{"compound": "amorphous SiO₂ surface carrying 4.1 × 10¹⁴ OH/cm²", "system": "band of the C-C stretch of CH3 bonded to C (mixed with the rock of CH3 bonded to C; N-C stretch of CH3 bonded to N; the higher in wavenumber of 2 such; one mode per cell) at the reacting site after the step (O)2Hf(NEtMe)2* + H2O → (O)2Hf(NEtMe)(OH)* + HNEtMe (earlier: Hf(NEtMe)4 binds at O-H and loses NEtMe as HNEtMe, then the grafted group loses NEtMe as HNEtMe to another O-H), cell covering 1.5 square nanometres", "method": "DFT-PBEsol", "remark": "such values missed their lab check in r2SCAN+rVV10; one small patch, and a learned potential made the glass; the product may have lower forms", "harmonic wavenumber [cm^-1]": 1051}